magnesium metasilicate orthopyroxene, H<sub>i</sub> defect by r2SCAN with HSE06 band edges -> transition level above valence band (+1/-1) 4.54 eV, transition level below conduction band (+1/-1) 2.22 eV
trigonal Ba<sub>3</sub>Sc<sub>2</sub>TaO<sub>9</sub> (P-3m1), (10-10)-oriented surface, top layer half a plane of O, then BaScO, 2 O and BaTaO by r2SCAN meta-GGA -> mean surface energy 1.16 J/m², mean tensile surface stress averaged over directions 0.8 N/m
α-quartz silica, B<sub>Si</sub>–Hf<sub>Si</sub> center by r2SCAN meta-GGA -> binding energy (positive if they attract) (B_Si(0) + Hf_Si(0) → B_Si–Hf_Si(0)) 0.42 eV, binding energy (positive if they attract) (B_Si(-1) + Hf_Si(0) → B_Si–Hf_Si(-1)) 0.27 eV
trigonal Ca<sub>2</sub>MgI<sub>6</sub> (P-31m) by r2SCAN+rVV10 -> energy above hull 10 meV/atom, cohesive energy 3.29 eV/atom, density 4.16 g/cm³, formation energy with spin-orbit coupling -1.611 eV/atom
monoclinic SrVHTeO<sub>6</sub> (P2<sub>1</sub>/c), (001)-oriented surface, top layer O, then O and Sr by r2SCAN meta-GGA -> surface energy 0.4 J/m²
trigonal BaCaAu<sub>2</sub>In<sub>2</sub> (P-3m1), (10-11)-oriented surface, top layer Ca, then Au and, on the other side, top layer Au, then In by r2SCAN meta-GGA -> mean surface energy 0.75 J/m², mean tensile surface stress averaged over directions 0.1 N/m
orthorhombic Na<sub>2</sub>TiCl<sub>4</sub> (Pbam), (011)-oriented surface, top layer NaCl, then Cl by r2SCAN+U -> outer atoms move out from slab middle (Na) -0.39 Å, outer atoms move out from slab middle (Cl) -0.02 Å
orthorhombic magnesium silicon nitride (Pna2<sub>1</sub>), Fe<sub>Mg</sub> defect by r2SCAN with HSE06 band edges -> transition level above valence band (+1/0) 2.08 eV, transition level below conduction band (+1/0) 3.46 eV, transition level above valence band (0/-1) 4.32 eV, transition level below conduction band (0/-1) 1.22 eV
rhombohedral NaErS<sub>2</sub> (R-3m), V<sub>S</sub> defect by r2SCAN with HSE06 band edges (remark: further charges may be stable) -> unpaired electrons (charge +2) 0.00, unpaired electrons (charge +1) 1, unpaired electrons (charge 0) 0.00
La11Mn3C18 (R-3), (0001) surface, ending in La over La9Mn3C18 by r2SCAN meta-GGA -> tensile surface stress averaged over directions 1.7 N/m
Ca4RuO6 (R-3c), (10-11) surface, ending in O over 2 Ca and, on the other side, ending in Ca over O by r2SCAN meta-GGA -> mean surface energy 1.24 J/m², mean tensile surface stress averaged over directions 0.7 N/m
ZnSn2O5 (Cmcm), Al on Sn's site, in the growth that favours it most by r2SCAN with HSE06 band edges -> formation energy with Fermi level at valence band top (charge +1) 1.65 eV, formation energy with Fermi level at valence band top (charge 0) 1.79 eV, formation energy with Fermi level at valence band top (charge -1) 2.87 eV
rhombohedral Ag<sub>3</sub>MnSc<sub>3</sub>S<sub>8</sub> (R-3m), (0001)-oriented surface, top layer half a plane of Ag, then 4 S, from the bulk band edges by HSE06 hybrid DFT -> electron affinity 4.1 eV
trigonal chromium(III) sulfide, (10-10)-oriented surface, top layer Cr<sub>3</sub>S<sub>4</sub>, then Cr<sub>2</sub>S<sub>4</sub>, from the bulk band edges by r2SCAN meta-GGA -> electron affinity 5.4 eV
tetragonal barium titanate (P4mm), Ba–Ti exchange defect, charge: 0 by r2SCAN meta-GGA (remark: ends as another defect, in which an exchanged atom lies far from the site that it was given) -> energy to exchange two nearby atoms 6.26 eV
Hf2Ga3 (Fdd2), dilute Sn solute by r2SCAN meta-GGA (remark: it replaces Ga; with a chemical potential of -0.39 eV for the replaced atom) -> heat of solution from its element 0.38 eV